antipolar orthorhombic (Pbca) HfO2 with Si on 12.5% of the cation sites, with the dopants filling adjacent cation planes in turn, normal to the polar phase's b axis, stress-free, Hf28Si4O64 cell by HSE06 on r2SCAN+rVV10 geometries (remark: not checked against measurements) -> theoretical band gap (counting any defect levels) 5.33 eV
tetragonal (P42/nmc) phase of ZrO2 doped with Ca on 3.12% of cation sites, with 1.56% of the O sites vacant for charge compensation, in-plane lattice fixed to the polar phase's (001) plane at -2% biaxial strain, most stable orientation of this phase, one Zr31CaO63 special quasirandom structure by HSE06 on r2SCAN+rVV10 geometries (remark: not checked against measurements) -> theoretical band gap (counting any defect levels) 5.49 eV